First-principles data

r2SCAN meta-GGA predicts that barium manganese oxide (Ba$_{2}$MnO$_{3}$) in C2/c has a density of 6.00 g/cm³, an energy above competing phases of -11 meV/atom and a cohesive energy of 5.19 eV/atom.
r²SCAN+U predicts that NiAsO$_{3}$ in P2$_{1}$/c has a density of 5.01 g/cm³ and an energy above competing phases of 104 meV/atom.
r²SCAN+rVV10 gives TlRhTe2 in R-3m a density of 8.89 g/cm³, an energy above competing phases of 49 meV/atom, a cohesive energy of 3.66 eV/atom and a states at Fermi level of 0.53 per eV per atom.
r²SCAN+rVV10 predicts that magnesium mercury cadmium selenide (Mg$_{2}$HgCdSe$_{4}$) in I$\bar{4}$2m has a density of 5.15 g/cm³, an energy above competing phases of 26 meV/atom and a cohesive energy of 3.02 eV/atom.